Calculated properties

ordered Mg0.5Cd0.5S0.25Se0.25Te0.5 (Pmm2) was studied in PBEsol, where its density equals 4.533 g/cm³, its mean distance to the nearest neighbour equals 2.600 Å, its lattice constant a equals 4.389 Å, its lattice constant b equals 8.767 Å, its lattice constant c equals 6.090 Å and its mean distance from Cd to its 4 nearest neighbours equals 2.700 Å.
A Mo-for-In substitution (site 2 of 3) in ordered In<sub>1.5</sub>Al<sub>0.5</sub>O<sub>3</sub> (R3, No. 146) (1 in 12) was studied in PBE, where its net spin moment of the cell equals 2.926 μB and its largest spin moment on one atom equals 2.254 μB.
Within PBE, NbWCo4 (F-43m) is found to have a density of states within about 0.4 eV of the Fermi level of 1.580 states/eV per atom, a spin polarisation near the Fermi level of -5.93 % and a largest spin moment on one atom of 0.239 μB.
In the lab, SiO2 (phase not stated) shows a mean surface energy of 0.3 J/m². Within PBEsol, a (001)-oriented surface of low cristobalite (SiO<sub>2</sub>) (8.8 Å film) is found to have a surface energy of 2.04 J/m2.